MoMnP2 in P-3m1; LDA; N(E) within ~0.2 eV of EF: 0.524 states/eV per atom; avg. Fermi velocity vF: 3.660 10⁵ m/s; spin polarization near the Fermi level: -2.86 %; max. atomic spin moment ms: 1.457 Bohr magnetons
InAlO3 in Pm-3m; PBEsol; N(E) within ~0.2 eV of EF: 0.260 states/eV per atom; GH: 89.55 GPa; polycrystalline Young's modulus (Hill): 233.0 GPa; elastic constant C11: 298.4 GPa; elastic constant C12: 143.9 GPa; elastic constant C44: 98.82 GPa
TiTaN in No. 65, [100]–[001] shear strain: +5.4%; PBE; N(E) within ~0.2 eV of EF: 0.556 states/eV per atom; strain energy per atom: 16.34 meV/atom; shear stress: 7.417 GPa
CrSi2-type HfSn₂, +1.2% isotropic strain within the (0001) plane; PBEsol; N(E) within ~0.2 eV of EF: 0.419 states/eV per atom; mean in-plane normal stress in the tension-positive convention: 2.675 GPa
Hf2VNbSi4 in Pmmm; PBEsol; N(E) within ~0.2 eV of EF: 0.570 states/eV per atom
MoN in No. 187, at the lattice parameters of NbN; rSCAN; N(E) within ~0.2 eV of EF: 0.609 states/eV per atom; avg. Fermi velocity vF: 5.670 10⁵ m/s
Sr₂ZrNbO₆ in No. 25, at the lattice parameters of Sr₂ZrPbO₆; PBEsol; N(E) within ~0.2 eV of EF: 0.250 states/eV per atom
Co₃Pd₂Ni₂ in No. 160, +1.6% isotropic strain within the (0001) plane; r2SCAN; N(E) within ~0.2 eV of EF: 0.957 states/eV per atom; spin polarization near the Fermi level: -68.98 %; max. atomic spin moment ms: 2.105 Bohr magnetons
KLaNb₂O₆ in No. 123; AM05; N(E) within ~0.2 eV of EF: 0.280 states/eV per atom
InCuO in No. 67, at 10 gigapascals; PBEsol; N(E) within ~0.2 eV of EF: 0.166 states/eV per atom
Fe₂RuPd₂Ni₃ in No. 25, +1.5% (010) biaxial strain, out-of-plane dimension fixed; PBE; N(E) within ~0.2 eV of EF: 1.046 states/eV per atom; spin polarization near the Fermi level: -17.82 %; max. atomic spin moment ms: 3.094 Bohr magnetons; strain energy per atom: 6.400 meV/atom; mean in-plane normal stress in the tension-positive convention: 5.603 GPa
NbTiN2 in P-6m2; PBE; N(E) within ~0.2 eV of EF: 0.489 states/eV per atom; avg. Fermi velocity vF: 3.478 10⁵ m/s
ScBN2 in R-3m; vdW-DF-cx (remark: doubtful); N(E) within ~0.2 eV of EF: 0.156 states/eV per atom
collapsed tetragonal CaFe₂As₂, -0.8% isotropic strain within the (110) plane; WC; N(E) within ~0.2 eV of EF: 0.485 states/eV per atom
RuCu3 in P-6m2; WC; N(E) within ~0.2 eV of EF: 0.772 states/eV per atom; avg. Fermi velocity vF: 4.450 10⁵ m/s
rocksalt ScSe in No. 225; r2SCAN+SOC; N(E) within ~0.2 eV of EF: 0.602 states/eV per atom; avg. Fermi velocity vF: 6.602 10⁵ m/s
ZnGeN₂ in No. 187, at the lattice parameters of ZnSiN₂; vdW-DF-cx; N(E) within ~0.2 eV of EF: 0.281 states/eV per atom; avg. Fermi velocity vF: 4.194 10⁵ m/s
Heusler ZrCu₂Al; PBE; N(E) within ~0.2 eV of EF: 0.325 states/eV per atom; avg. Fermi velocity vF: 6.984 10⁵ m/s
CaScSi in No. 129; r2SCAN; N(E) within ~0.2 eV of EF: 1.092 states/eV per atom
Co₄VZrSi₄ in No. 12, at the lattice parameters of Co₄HfZrSi₄; PBE; N(E) within ~0.2 eV of EF: 0.675 states/eV per atom; spin polarization near the Fermi level: 20.17 %; max. atomic spin moment ms: 1.517 Bohr magnetons
ordered Ta₀.₇₅Nb₀.₂₅C in No. 25, under uniaxial strain of +0.5% in the [001] direction; r2SCAN; N(E) within ~0.2 eV of EF: 0.808 states/eV per atom
ordered WTe₀.₇₅S₁.₂₅, nanosheet, under an in-plane biaxial strain of -1.5%; SCAN; N(E) within ~0.2 eV of EF: 0.235 states/eV per atom
AgCu₃In₂ in No. 38, +2.4% (001) biaxial strain, out-of-plane dimension fixed; PW91; N(E) within ~0.2 eV of EF: 0.265 states/eV per atom
Rb₂WCl₆ in No. 225, at 1 gigapascals; r2SCAN; N(E) within ~0.2 eV of EF: 1.166 states/eV per atom
TiPdGe in P4/nmm, on the lattice of MoPdGe; TPSS; N(E) within ~0.2 eV of EF: 0.802 states/eV per atom
D023 HfAl₃, under uniaxial strain of +2% in the [001] direction; PBEsol; N(E) within ~0.2 eV of EF: 0.265 states/eV per atom; strain energy per atom: 3.799 meV/atom; σ_uniaxial (tensile > 0): 3.822 GPa
HfSiN in No. 65; vdW-DF-cx; N(E) within ~0.2 eV of EF: 0.514 states/eV per atom
AuSbS₂ in No. 99, under uniaxial strain of +2.4% in the [110] direction; revPBE+D3(BJ); N(E) within ~0.2 eV of EF: 0.230 states/eV per atom; avg. Fermi velocity vF: 10.54 10⁵ m/s; σ_uniaxial (tensile > 0): 3.205 GPa
In₂NSb in No. 115; PBE+D3(BJ) (remark: doubtful); N(E) within ~0.2 eV of EF: 0.422 states/eV per atom; avg. Fermi velocity vF: 5.319 10⁵ m/s
Na₂CdGe in No. 216, at the lattice parameters of Na₂CdPb; PBE+SOC; N(E) within ~0.2 eV of EF: 0.207 states/eV per atom; avg. Fermi velocity vF: 5.480 10⁵ m/s
rocksalt HfN; optB88-vdW; N(E) within ~0.2 eV of EF: 0.300 states/eV per atom
AuCuSn₈ in No. 21, under uniaxial strain of -0.8% in the [010] direction; PBE (remark: doubtful); N(E) within ~0.2 eV of EF: 0.483 states/eV per atom